First-principles data

crystal	symmetry	case	method	result
Mn2S4Ti	Cm	biaxially strained by +1.6% in the (001) plane, cell otherwise fixed	r²SCAN	⟨dNN⟩ 2.460 Å; shortest center-to-vertex distance in the S coordination polyhedron 2.411 Å; maximum distance from S to its first-shell neighbors 2.684 Å
α-Co	P63/mmc	up-down-up-down spin configuration	GGA-PBEsol	⟨dNN⟩ 2.435 Å
AlAs3Ga2	F222	at the lattice parameters of Ga2AlSb3	GGA-PBEsol	⟨dNN⟩ 2.741 Å; mean As-site bond distance (CN = 6) 2.917 Å
ordered AlP0.5As0.5	R3m	biaxially strained by -2.4% in the (10-10) plane, cell otherwise fixed	HSE	⟨dNN⟩ 2.335 Å; shortest center-to-vertex distance in the Al coordination polyhedron 2.323 Å; maximum distance from Al to its first-shell neighbors 2.416 Å
Sr2CoB2O6	C2/m	+3% biaxial strain in the (001) plane, other dimensions held	GGA-PBEsol	⟨dNN⟩ 1.679 Å; shortest center-to-vertex distance in the B coordination polyhedron 1.379 Å; maximum distance from B to its first-shell neighbors 1.408 Å
In3O7V	R3m	biaxially strained by +2% in the (0001) plane, cell otherwise fixed	HSE	⟨dNN⟩ 1.908 Å; shortest center-to-vertex distance in the In coordination polyhedron 2.078 Å; maximum distance from In to its first-shell neighbors 2.309 Å
Al3NbRu4	Cmmm	biaxially strained by +1.6% in the (100) plane, cell otherwise fixed	r²SCAN	⟨dNN⟩ 2.639 Å; shortest center-to-vertex distance in the Nb coordination polyhedron 2.685 Å; maximum distance from Nb to its first-shell neighbors 3.109 Å
Ag4Sr	I4/mmm	biaxially strained by +1.6% in the (100) plane, cell otherwise fixed	r²SCAN	⟨dNN⟩ 2.887 Å; shortest center-to-vertex distance in the Sr coordination polyhedron 3.407 Å; maximum distance from Sr to its first-shell neighbors 3.813 Å
MgPbSnSe3	P3m1	on the lattice of MgPbSnS3	r²SCAN	⟨dNN⟩ 2.792 Å; mean Se-site bond distance (CN = 6) 2.848 Å
La2Rh4FeSb3	P-4m2	on the lattice of La2Rh4FeAs3	r²SCAN	⟨dNN⟩ 2.620 Å; mean distance between the Sb site and its first-shell neighbors 2.502 Å
FeIr3Ni2	Cmmm	at the lattice parameters of FeCo3Ni2	r²SCAN	⟨dNN⟩ 2.450 Å; mean Ir-site bond distance (CN = 12) 2.488 Å
ordered K0.5Na0.5Sr0.5Ca0.5I3	R3	[11-20] axis strained by +2%, remaining dimensions unchanged	GGA-PBEsol	⟨dNN⟩ 3.181 Å; shortest center-to-vertex distance in the K coordination polyhedron 3.420 Å; maximum distance from K to its first-shell neighbors 3.606 Å
CaSn2Bi2	R-3m	-3% biaxial strain in the (10-10) plane, other dimensions held	r²SCAN	⟨dNN⟩ 3.036 Å; shortest center-to-vertex distance in the Bi coordination polyhedron 2.996 Å; maximum distance from Bi to its first-shell neighbors 3.249 Å
Ge2HfNi	Pmn21	biaxially strained by +3% in the (100) plane, cell otherwise fixed	r²SCAN	⟨dNN⟩ 2.477 Å; shortest center-to-vertex distance in the Ge coordination polyhedron 2.379 Å; maximum distance from Ge to its first-shell neighbors 3.239 Å
Ru6Cd5P	Immm	on the lattice of Ru6In5P	r²SCAN	⟨dNN⟩ 2.516 Å; mean Cd-site bond distance (CN = 14) 2.970 Å
BaGaPd	P21/c	at the lattice parameters of CaPdGa	r²SCAN	⟨dNN⟩ 2.662 Å; mean Ba-site bond distance (CN = 13) 3.247 Å
CoI3In	C2/m	at the lattice parameters of InMnI3	r²SCAN+rVV10	⟨dNN⟩ 2.731 Å; mean Co-site bond distance (CN = 4) 2.601 Å
BiCaSbZn	I4/mmm	biaxially strained by +1% in the (100) plane, cell otherwise fixed	r²SCAN	⟨dNN⟩ 3.022 Å; shortest center-to-vertex distance in the Sb coordination polyhedron 2.779 Å; maximum distance from Sb to its first-shell neighbors 2.795 Å
N3O6TlZn	R3	at the lattice parameters of CdTlN3O6	HSE	⟨dNN⟩ 1.485 Å; mean Zn-site bond distance (CN = 9) 2.553 Å
Ag3C6CsK2	C2/m	at the lattice parameters of RbK2Ag3C6	HSE	⟨dNN⟩ 1.897 Å; mean Cs-site bond distance (CN = 8) 3.251 Å
CoFe5Rh2	I4/mmm	biaxially strained by -2.25% in the (001) plane, cell otherwise fixed	GGA-PBEsol	⟨dNN⟩ 2.470 Å; shortest center-to-vertex distance in the Fe coordination polyhedron 2.470 Å; maximum distance from Fe to its first-shell neighbors 2.470 Å
ordered BaAuAs0.5Sb0.5	P-6m2	-	GGA-PBEsol	⟨dNN⟩ 2.941 Å; a 4.642 Å; lattice parameter c 9.137 Å; mean Ba-site bond distance (CN = 14) 3.664 Å
Cu3PSe4	Pmn21	biaxially strained by -3% in the (001) plane, cell otherwise fixed	r²SCAN	⟨dNN⟩ 2.275 Å; shortest center-to-vertex distance in the Cu coordination polyhedron 2.334 Å; maximum distance from Cu to its first-shell neighbors 2.378 Å
TiPt2S2Se4	P-3m1	+2% biaxial strain in the (0001) plane, other dimensions held	r²SCAN+D3(BJ)	⟨dNN⟩ 2.504 Å; shortest center-to-vertex distance in the Pt coordination polyhedron 2.506 Å; maximum distance from Pt to its first-shell neighbors 2.513 Å